DFT results

| Formula | Space group | Case | Theory | Remark | Result |
|---|---|---|---|---|---|
| GaN in the flat-layer P6_3/mmc-type hexagonal structure (planarity imposed), with Mg on 25% and Zr on 25% of cation sites | - | unstressed, disorder represented by a single Ga$_{24}$Mg$_{12}$Zr$_{12}$N$_{48}$ quasirandom cell | DFT-LDA | the same calculation in HSE06 missed its lab check | calculated bandgap energy (counting any defect levels) 1.26 eV |
| zinc-blende aluminum antimonide | - | calculated under the RTA at a temperature of 300 K | r2SCAN + Boltzmann transport (3- and 4-phonon and isotope scattering) | - | 10% accumulation frequency of the lattice thermal conductivity 0.67 THz; 50% accumulation frequency of the lattice thermal conductivity 1.9 THz; 90% accumulation frequency of the lattice thermal conductivity 3.1 THz |
| bimolecular surface reaction of AlH₃Cl and IrCl₂ adsorbates to AlH₂Cl and IrHCl₂ adsorbates on the (111) face of iridium | - | - | r2SCAN+rVV10//rev-vdW-DF2 | this method puts whole depositions too far uphill; a bond is so stretched that an adsorbate may be little more than its pieces | reaction energy at infinite separation of the adsorbed species -0.08 eV |
| third intermediate in the aqueous cleavage of the Si-Si bond of SiH2F-SiH3 (a cluster model of silicon) by HF2⁻ | - | 3 further explicit waters, etchant at 1 mol/L, associative path; at this point: with the bond broken and a new group on the center | ωB97M-V/SMD//B3LYP-D4 | - | intrinsic atomic orbital (IAO) charge on the Si center 1.49 e; leaving Si atom charge (IAO) -0.27 e |
| monoclinic zirconia | P2$_1$/c, No. 14 | Cu dopant on a Zr site, charge -2, spin 1/2, about C1 symmetry, nucleus: Zr with 7 O at 1.99 to 2.29 Å, 3.75 Å from the atom with the most spin | r2SCAN on HSE06 geometries | not checked against measurements | quadrupole interaction constant eQV_zz/h for zirconium-91 -30.7 MHz |
| amorphous In-Ga-Zn oxide (In:Ga:Zn = 1:3:2) | - | Zn atom (with a share of the trapped electrons; neighbours O at 1.96, 2.00 and 2.04 Å; nearest metal Ga at 2.46 Å; 1.52 Å from the defect) at an O vacancy (charge 0; the missing O was bonded to 1 In, 1 Ga and 2 Zn; nearest metals Ga at 1.5 Å, Zn at 1.5 Å, Zn at 2.3 Å, In at 2.7 Å and Ga at 3.4 Å) | LAK ΔSCF on r2SCAN geometries | not checked against measurements; a learned potential made the glass | E$_B$(Zn 2p) − ⟨E$_B$(Zn 2p, defect-free film)⟩ -0.21 eV |
| gas-phase dissociative ionization e⁻ + PH2(NHMe) → PH(NHMe)⁺ + H + 2 e⁻ | - | - | B2GP-PLYP-D3(BJ)//ωB97X-D3(BJ) | not checked against measurements | 0 K thermochemical limit for the reaction 10.03 eV |
| CaF2 | Fm-3m | As on Ca's site | HSE06 hybrid DFT | the host's gap may be too narrow | (1+/3+) thermodynamic transition level above the valence band edge 2.49 eV; (1+/3+) thermodynamic transition level below the conduction band edge 6.95 eV; (0/1+) thermodynamic transition level above the valence band edge 5.92 eV; (0/1+) thermodynamic transition level below the conduction band edge 3.52 eV; (1-/0) thermodynamic transition level above the valence band edge 6.31 eV; (1-/0) thermodynamic transition level below the conduction band edge 3.14 eV |
| amorphous SiO$_2$ with a methylated surface, used as a model of SiOCH, having 2.8 Si-CH$_3$ and 1.4 OH per square nanometer | - | reaction O-[C3H9Si]* + SiH2(NEt2)2 → O-SiH2(NEt2)* + [C3H9Si]NEt2 (SiH2(NEt2)2 = bis(diethylamino)silane) at a full inhibitor layer of (dimethylamino)trimethylsilane (bound by SiMe3(NMe2) + H* → SiC3H9* + C2H7N; 0.7 per nm²), A = 1.45 nm² per cell | rev-vdW-DF2//r2SCAN+rVV10 | not checked against measurements; one patch of a glass that a learned potential made; the slab may have a lower form | reaction energy from the separated reactants to the adsorbed products -0.48 eV; energy of the separated products relative to the separated reactants 0.08 eV |
| the reactant complex of the gas-phase reaction Ti(N(CH3)2)4 + C6H5OH → Ti(OC6H5)(N(CH3)2)3 + HN(CH3)2 | - | singlet; second reactant: a molecular model of a phenolic hydroxyl; surface modeled: an oxidised carbon mask, or a resist | ωB97X-D3(BJ) | - | r_H–N (bond formed during the reaction) 1.84 angstrom; Mayer bond order of the H–N bond formed in the reaction 0.09 |
| β-Si3N4(0001) with 6.0 NH2 and 6.0 NH per nm² | - | surface N atom (bonded to 2 H and Si, and to Hf of the adsorbate; donating an H bond to N; 0.2 Å above the adsorbate-free surface's top heavy atom) beside the adsorbed product of the step N-Hf(NMe2)3* + N2H4 → N-Hf(NMe2)2(NHNH2)* + HNMe2 (earlier: Hf(NMe2)4 binds at N-H and loses NMe2 as HNMe2), coverage 0.67 per nm² | PBEsol ΔSCF on r2SCAN+rVV10 geometries | its lab check passed, but had no case like this; the product may have lower forms | N 1s XPS peak position on a binding-energy scale zeroed at the adsorbate-free surface's vacuum level and calibrated with one measured line 402.21 eV; ΔBE(N 1s) vs. the substrate peak 1.65 eV |
| hydrogen-terminated Si(001)-2×1 surface | - | reaction BCl3(g) + H* → BCl2* + HCl(g) (exchange with a surface group; the two bonds swap partners) at a surface Ge atom next to Ge, A = 2.36 nm² per surface cell | transition-state theory on RPBE//r2SCAN+rVV10 | not checked against measurements | log10 of the number of barrier crossings per second per free site from the gas at 1 Torr, 400 °C -11.8; log10 of the number of barrier crossings per second per free site from the gas at 1 Torr, 600 °C -8.5; log10 of the number of barrier crossings per second per free site from the gas at 1 Torr, 800 °C -6.3; log10 of the number of barrier crossings per second per free site from the gas at 1 Torr, 1000 °C -4.9 |
| BAs | F-43m | perfect screw dislocation, Burgers vector 1/2⟨110⟩, line along ⟨110⟩, core structure: shuffle set, in the middle of a six-membered ring, dipole array with cores 17 Å apart | dielectric-dependent r2SCAN hybrid on r2SCAN geometries | the same calculation in HSE06 missed its lab check | topmost filled level measured from the top of the bulk valence band, at a bulk gap of 1.9 eV 0.16 eV; E$_{LUMO}$ − E$_{VBM}$(bulk) (bulk E$_g$ = 1.9 eV) 1.32 eV |
| cubic titanium carbide | - | Si dopant on a Ti site | r2SCAN meta-GGA | not checked against measurements | defect relaxation volume -3.2 Å^3; slope of the defect formation energy versus biaxial strain in the (001) plane (tensile positive) 79 meV/%; strain coefficient of the formation energy for uniaxial stress along [100], tension positive 32 meV/% |
| perovskite CaZrO3 | - | (001) film at +3% biaxial strain, space group Cc | r2SCAN+rVV10 | not checked against measurements | effective CN of Zr atoms 5.8; maximum Zr displacement from the ideal position 0.22 angstrom; maximum O displacement from the ideal position 0.60 angstrom |
| disilicon dinitride oxide | - | recoiling O atom, sinoite structure, c < b < a, PKA bonded to 2 Si, 200-atom supercell, 0 K, recoil along [0.34 -0.12 -1], 70° from the direction to a bonded neighbor, impact parameter 0.9 Å with the N atom 3.4 Å ahead, single trajectory, PKA energy 10.9 eV | r2SCAN meta-GGA | not checked against measurements | stored energy of the relaxed damage 7.25 eV |
| dimerized Si(100) (2×1) fully covered by NH$_2$/H pairs, one per dimer, with the NH$_2$ groups in line along one side of the row | - | surface Si atom (bonded to 3 Si, and to Cl of the adsorbate; 1.8 Å below the adsorbate-free surface's top heavy atom) beside reacted Cl2 (split into Cl (on Si) and Cl (with no bond to the surface)), θ = 0.85 nm⁻² | r2SCAN ΔSCF on r2SCAN+rVV10 geometries | other products may be lower | Si 2p3/2 XPS peak position on a binding-energy scale zeroed at the adsorbate-free surface's vacuum level and calibrated with one measured line 104.11 eV; ΔBE(Si 2p3/2) vs. the substrate peak 0.86 eV; initial-state term of ΔE$_B$(Si 2p3/2) relative to the substrate line 0.66 eV; final-state (screening) contribution to the Si 2p3/2 binding energy shift from the substrate line 0.20 eV |
| octafluorocyclobutane adsorbed on bare anatase TiO2(101) | - | coverage 0.86 per nm², intact | r2SCAN+rVV10 | - | net Bader charge of the adsorbate -0.01 e; vacuum energy level shift on adsorption -0.20 eV |
| am-InGaZnO$_4$ with a surface OH concentration of 6.9 per nm² | - | C atom (in a molecule with no bond to the surface; bonded to H, 2 C and Ru; one of 8 alike) of intact adsorbed Ru(EtCp)2, θ = 0.86 nm⁻² | r2SCAN+rVV10 | one small patch, and a learned potential made the glass; the surface is metastable, as it has a lower form | d_C-H 1.08 angstrom; smallest bonded C–C distance 1.43 angstrom; largest bond length d(C–C) 1.44 angstrom; d_C-Ru 2.19 angstrom; Δz above the uppermost heavy atom of the adsorbate-free surface 0.5 angstrom |
| Σ43 (335)[1-10] symmetric tilt grain boundary in fcc Cu | - | - | LAK + Landauer transport | the same calculation in r2SCAN missed its lab check | area-normalized resistance 0.145 fΩ m²; R̄ 14.0 %; specific Landauer conductance (per unit area) 0.9630 ×10¹⁵ S/m² |
| substitutional W at a top-layer Si site of Ni/Si-terminated NiSi(111) | - | b < a < c setting | rev-vdW-DF2 | a whole plane shifted sideways, so it may depend on the slab's size | height of W relative to the top atomic plane of the clean surface -0.17 angstrom; W displacement from the ideal lattice site 0.55 angstrom; shortest W–Ni distance 2.36 angstrom; shortest W–Si distance 2.52 angstrom; Bader charge on W 0.46 e; maximum relaxation distance of any host atom 0.78 angstrom |
| wurtzite ZnO | P63mc | As on Zn's site, charge +1, no free-carrier scattering, 1e20 defects/cm³, 300 K, relaxation-time approximation | r2SCAN + T-matrix and Boltzmann transport | this method missed its lab check on dopants that give free carriers; the defect's scattering is probably a little low | 50% accumulation frequency of the lattice thermal conductivity 2.2 THz; mean free path below which phonons carry 50% of the heat 39 nm |
| amorphous In$_2$O$_3$ | - | In atom (neighbours O at 2.02, 2.08, 2.12, 2.20 and 2.24 Å; nearest metal In at 3.22 Å; 2.21 Å from the defect) at an O vacancy (charge +2; the missing O was bonded to 3 In; nearest metals In at 2.2 Å, In at 2.4 Å, In at 2.6 Å, In at 3.2 Å and In at 3.6 Å) | LAK on r2SCAN geometries | such values missed their lab check, which had only other elements; a learned potential made the glass | nuclear quadrupole interaction constant C_Q(¹¹⁵In) -261 MHz; EFG tensor asymmetry 0.59 |
| nickel monoaluminide | Pm$\bar{3}$m, No. 221 | N off-centre on a vacant Ni site, structure type: CsCl, supercell size: 108 sites | r2SCAN meta-GGA | not checked against measurements | site preference energy (by which it's more stable than N off-centre on a vacant Al site, with the chemical potentials of the host's elements equally far below the pure elements') 2.28 eV; site preference energy (by which it's more stable than interstitial N, with the chemical potentials of the host's elements equally far below the pure elements') 0.62 eV |
| fluorinated (010)-oriented beta-phase Ga$_2$O$_3$, fluorine areal density 11.6×10¹⁴ cm⁻² | - | ligand transfer F* + AlCl(CH3)2 → CH3* + AlFCl(CH3), which hands CH3 to a top Ga atom (originally bonded to 3 F and 2 O), surface area of 1.37 nm² per cell | r2SCAN+rVV10 | not checked against measurements; the surface is metastable, as it has a lower form | ΔE$_{ads}$ before reaction (negative if bound) -2.11 eV; net reaction energy including product desorption, relative to the separated reactants -0.96 eV; reaction energy with products still adsorbed, relative to the separated reactants -2.85 eV; ΔE$_{des}$ of the gaseous product 1.89 eV |
| gaseous IrS3 | - | name: iridium trisulfide | binary-encounter-Bethe (BEB) theory on Hartree-Fock orbitals with an ωB97M-V threshold | not checked against measurements; its ionization threshold is unsure; Hartree-Fock's electronic state may differ from DFT's; spin-contaminated | electron-impact TICS at 70 eV 14.9 Å²; electron-impact TICS at 100 eV 14.2 Å²; electron-impact TICS at 200 eV 11.0 Å²; electron-impact TICS at 500 eV 6.36 Å²; electron-impact TICS at 1000 eV 3.83 Å² |
| R3m-phase InGaZnO$_4$ doped on the Ga site at Ce/(Ce + Ga) = 25 at.% (3.1×10²¹ Ce atoms/cm³) | - | Ga/Zn layer-ordered crystal, periodic neutral dopants, pristine r2SCAN cell, no SOC | TASK on r2SCAN geometries | not checked against measurements; dopant states pin the Fermi level, so the carrier count is an estimate | mean energy of the third-lowest minority-spin Ce f level in the conduction band (above the valence band edge) 6.08 eV; bottom of the third-lowest minority-spin Ce f level in the conduction band (above the valence band edge) 5.83 eV; top of the third-lowest minority-spin Ce f level in the conduction band (above the valence band edge) 6.70 eV; filling of the third-lowest minority-spin Ce f level in the conduction band 0.0 %; share on Ce of the third-lowest minority-spin Ce f level in the conduction band 47 % |
| monoclinic hafnium oxide | - | N dopant on an O site complexed with an Al dopant on a Hf site, charge +3, spin 1/2, on the O site with 3 Hf at a mean 2.08 Å, about C1 symmetry, nucleus: Al with 4 O at 1.81 to 1.89 Å and 1 N at 1.92 Å, part of the defect, 1.92 Å from the atom with the most spin | HSE06 hybrid DFT | the isotropic part lacks core polarization | smallest-magnitude principal component of A(²⁷Al) 12.6 MHz; intermediate-magnitude principal component of A(²⁷Al) 13.2 MHz; ²⁷Al principal hyperfine constant A$_{ii}$ (largest in magnitude) 24.9 MHz |
| RuCl₄ + B → RuCl₃ + BCl reaction with all species adsorbed on Ru(0001) | - | - | optB88-vdW//rev-vdW-DF2 | the same calculation in rev-vdW-DF2 missed its lab check; the saddle is only one stage's, and another may be higher; DFT didn't follow the whole path | activation energy relative to the separately adsorbed reactants 0.64 eV |
| the second transition state in the aqueous cleavage of the Si-O bond of Si(CH3)2(OH)-OSi(OH)3 (a cluster model of a low-k organosilicate) by OH⁻ | - | 3 further explicit waters, etchant at 1 mol/L, associative path; at this point: Si-O breaks | B3LYP-D4/C-PCM | - | internuclear distance of the scissile Si–O bond to the leaving group 2.374 angstrom; absolute value of the imaginary frequency 130 cm⁻¹ |
| amorphous Al3Zr | - | melt-quenched, atoms at rest | PBEsol + Kubo-Greenwood | the same calculation in r2SCAN missed its lab check on glasses; a learned potential made the glass | resistivity at 0 K 162 μΩ·cm |
| polar orthorhombic (Pca21) ZrO2 with La on 3.12% of the cation sites, Al on 3.12% of the cation sites and compensating vacancies on 1.56% of the O sites | - | stress-free, one quasi-random Zr30LaAlO63 cell | r2SCAN meta-GGA | not checked against measurements | mean high-frequency relative permittivity 4.98 |